crystal, symmetry, system, functional, remark, defect formation energy [eV]
Ta2V3Ni, "R-3m, #166", "neutral Ta on the Ni site (Ta_Ni), relative to the pure elements, supercell of 24 atoms", r2SCAN meta-GGA, -, 0.6
HfAsO4F, "C2/m, #12", "neutral As self-interstitial (As_i), relative to the pure elements, supercell of 28 atoms", DFT (PBEsol), -, 1.9
Mn3Fe3Ga2, "Pmmm, #47", "neutral Fe on the Ga site (Fe_Ga), relative to the pure elements, supercell of 32 atoms", SevenNet-l3i5 (machine-learned potential), doubtful: it relaxed to a cell whose proportions differ from the given one's by over 8%, 0.8
TiTe (titanium(II) telluride), "P4/nmm, #129", "neutral C interstitial (C_i), 32-atom host supercell, Ti-rich regime", DFT-LDA, doubtful: it includes the strain energy of another functional's geometry, 1.5
Cr2WMoC4, "Pmm2, #25", "neutral Cr vacancy (V_Cr) (site 1 of 2), relative to the pure elements, supercell of 32 atoms", SevenNet-0 (machine-learned potential), -, 3.4
Au2SnSb2, "R-3m, #166", "neutral Cu interstitial (Cu_i), relative to the pure elements, supercell of 35 atoms", PET-OMat-S (machine-learned potential), -, 0.4
CaAgCu4, "F-43m, #216", "neutral Cu vacancy (V_Cu), relative to the pure elements, supercell of 24 atoms", r2SCAN meta-GGA, -, 0.8
ScRh3C, "Pm-3m, #221", "neutral O interstitial (O_i), relative to the pure elements, supercell of 35 atoms", MACE-MPA-0 (machine-learned potential), -, -0.7
ScAu4Zn3, "P4/mmm, #123", "neutral Sc vacancy (V_Sc), relative to the pure elements, supercell of 32 atoms", PET-OMat-S (machine-learned potential), -, 2.5
Y3Si2, "P4/mbm, #127", "neutral Si vacancy (V_Si), 30-atom host supercell, Y-rich regime", r2SCAN+rVV10, -, 0.7
BaCaSbBr, "R-3m, #166", "neutral Sb self-interstitial (Sb_i), relative to the pure elements, supercell of 32 atoms", SevenNet-0 (machine-learned potential), -, -0.1
La2Fe2GeSi, P4mm, "neutral Fe-on-Ge antisite, 24-atom cell, from the pure elements", MACE-MPA-0 (machine-learned potential), -, 2.0
MgCd3S3Te, "Cm, #8", "neutral S vacancy (V_S) (site 4 of 6), relative to the pure elements, supercell of 32 atoms", DFT (PBEsol), -, 2.6
Ti2N, P-3m1, "neutral Ti interstitial, 27-atom cell, N-rich", r2SCAN meta-GGA, doubtful, 7.1
Hg2AsCl2, "C2/m, #12", "neutral Hg on the Cl site (Hg_Cl) (site 2 of 3), relative to the pure elements, supercell of 40 atoms", DFT (PBEsol), -, 1.8
LuPb2SbO6, C2/m, "neutral Lu-on-Pb antisite, 30-atom cell, from the pure elements", HSE06 hybrid DFT, doubtful: it includes the strain energy of another functional's geometry, -3.4